When a vacancy on B's site in cubic BAs [F-43m] (charge -3, no free-carrier scattering) is calculated with PBEsol (partly with r²SCAN force constants) + T-matrix and Boltzmann transport (remark: the same calculation in r2SCAN missed its lab check on dopants that give free carriers; from a small supercell, whose images affect the defect strongly; a lower structure may have been missed; this charge state may not be the stable one), the k$_L$ (300 K, defect conc. 1e17 cm⁻³) is 1220 W/(m K), the k$_L$ (300 K, defect conc. 1e18 cm⁻³) is 965 W/(m K), the k$_L$ (300 K, defect conc. 1e19 cm⁻³) is 381 W/(m K), the lattice thermal conductivity (LTC) with 1 × 10^20 defects/cm^3 at T = 300 K is 111 W/(m K) and the lattice thermal conductivity at 300 K for a defect concentration of 1 × 10²¹ cm⁻³ is 39.8 W/(m K).
We ran LAK on r²SCAN geometries on an O atom (bonded to 1 In, 1 Ga and 1 Zn; 2.61 Å from the defect) at interstitial H (charge -1; as a hydroxyl; nearest metals Zn at 2.2 Å, In at 2.6 Å, Ga at 2.6 Å, In at 2.7 Å and In at 2.8 Å) in amorphous InGaZnO$_4$ generated with a cooling rate of 3 K/ps (remark: such values missed their lab check; a learned potential made the glass; metals trap two of the electrons, and in HSE06 such forms are almost never as stable as charge +1; includes a lasting rearrangement of the glass) and found that its ¹⁷O quadrupole coupling C_Q (eQV_zz/h) is 4.47 MHz.
We ran LC-ωPBE-D3(BJ)/SMD//B3LYP-D4 on the aqueous Y(OH)$_2$(H$_2$O)-OY(OH)$_2$(H$_2$O) + HF reaction (Y–O cleavage, Y$_2$O$_3$ cluster model) (3 further explicit waters, etchant at 1 mol/L, a path on which the metal first binds the new group) (remark: this method missed its lab check; the metal has fewer neighbors than in many solids, so may react far more easily than its film; the metal may hold too few waters; ωB97M-V's barriers on metals are below measured ones; forms with a further bridge, which can be much lower, were left out) and found that its Gibbs free energy barrier at 25 °C (largest rise from the reactants or any preceding minimum) is 32.7 kJ/mol and its log10(k$_{Eyring}$/s⁻¹) per bond at 25 °C with 1 mol/L etchant is 7.1.
When V_O near the Al$_2$O$_3$/4H-SiC(0001) interface (2.9 Å into the amorphous Al2O3 from interface 1, the Si face, (0001), of 4H-SiC against Al2O3, at a site bonded to 3 Al) is calculated with HSE06 (remark: one site in one model; shallow levels aren't counted; includes a wider rearrangement of the stack; a lower structure may be missing), the thermodynamically stable charge state with E$_F$ at the 4H-SiC valence band maximum is 2 e and the q(E$_F$ = E$_C$), 4H-SiC is 0.00 e.
We ran PBEsol on rescaled r²SCAN geometries on a free-standing 1.25 nm thick (001) film of TiSi [Pnma] (20 atomic layers, both faces Si/Ti-terminated and cut 1.13 Å above the next Si/Ti layer) and found that its N(E$_F$) is 0.829 states/(eV atom).
When F bound to the C vacancy in TaC [Fm-3m] (F next to 6 Ta and 12 C) is calculated with RPBE on rescaled r²SCAN geometries (remark: not checked against measurements), the interstitial F–vacancy binding energy without zero-point correction (positive = attractive) is 4.52 eV and the energy released when the vacancy captures an interstitial F atom (positive if exothermic, with r²SCAN zero-point correction) is 4.55 eV.
We ran LAK on r²SCAN geometries on an O atom (bonded to 2 In, 1 Ga and 1 Zn; 2.84 Å from the defect) at an O vacancy holding two H (charge 0; as two H on metals; the missing O was bonded to 2 In, 1 Ga and 1 Zn; nearest metals Ga at 2.2 Å, Zn at 2.2 Å, In at 2.2 Å, In at 2.3 Å and In at 3.6 Å) in amorphous mixed oxide of indium, gallium and zinc in the atomic proportions 10:1:1 (remark: such values missed their lab check; a learned potential made the glass) and found that its ¹⁷O quadrupole coupling C_Q (eQV_zz/h) is 2.77 MHz.
When the gas-phase reaction Bi(NMe2)3 + H2O → Bi(NMe2)2(OH) + HNMe2 is calculated with r²SCAN-D4//PBE0-D3(BJ) (remark: not checked against measurements; the barrier from the reactants' complex may be much higher), the Δ‡H (one step, 298 K, from separated reactants) is -14.6 kJ/mol.
We ran ωB97M-V//ωB97X-D3(BJ) on the gas-phase reaction MoH2Cp2 + Si(OH)(OSiH3)3 → MoH(OSi(OSiH3)3)Cp2 + H2 (second reactant: a molecular model of a lone silanol; surface modeled: silica) (remark: not checked against measurements) and found that its activation enthalpy at 298 K relative to the separated reactants on the singlet surface is 145.5 kJ/mol.
When the gas-phase ion-pair formation e⁻ + AsH2(NEt2) → AsH2⁻ + NEt2⁺ (rearranged) + e⁻ is calculated with CCSD(T)//ωB97X-D3(BJ) (remark: not checked against measurements), the thermochemical reaction threshold ΔE(0 K) is 6.14 eV.
When a C atom (bonded to H, N and 2 C; C-N 1.46 Å, C-C 1.52 to 1.53 Å) of gaseous 1,3-diisopropyltriazene (Htriaz) (isolated molecule) is calculated with RPBE ΔSCF on r²SCAN+rVV10 geometries, the C 1s core ionization energy (vacuum-level reference, calibrated using one measured peak) is 291.63 eV and the ΔBE(C 1s) vs. gas-phase CH$_4$ (reference C bonded to 4 H) is 0.79 eV.
When the gas-phase dissociative ionization e⁻ + SiH3(NHtBu) → SiH2(NHtBu) + H⁺ + 2 e⁻ is calculated with ωB97M-V//ωB97X-D3(BJ) (remark: not checked against measurements), the thermochemical reaction threshold ΔE(0 K) is 17.30 eV.